Calculated properties

α-cristobalite SiO2(101) with 4.9 single silanols per nm², reaction O-Zr(NEtMe)3* + NH3 → O-Zr(NH2)(NEtMe)2* + HNEtMe (co-reactant's ligand exchange; following O-H* + Zr(NEtMe)4 → O-Zr(NEtMe)3* + HNEtMe; the grafted Zr is bonded to one O and one OH of the surface), 1.63 nm² cell; r²SCAN+rVV10; ΔZPE‡ (transition state minus adsorbed state) -0.02 eV; difference in zero-point energy between the transition state and the separated reactants 0.04 eV; change in the pre-reaction adsorption energy on including ZPE 0.06 eV; ZPE contribution to the overall reaction energy, with reactants and products both at infinite separation 0.05 eV
dimer-reconstructed Si(100)-(2×1) surface with each dimer atom capped by one I, etch step (*Si)2(*SiI)SiI + HI(g) → (*Si)2SiI2 + *SiHI (HI breaking the Si-Si dimer bond), 1.18 nm² surface cell; r²SCAN+rVV10 (remark: includes the strain of a crowded layer); zero-point energy correction to the activation barrier, relative to the adsorbed state 0.02 eV; ΔZPE‡ (separated reactants → TS) 0.04 eV; ZPE contribution to the adsorption energy of the unreacted adsorbed state 0.02 eV; ΔZPE of reaction (separated reactants → product) 0.06 eV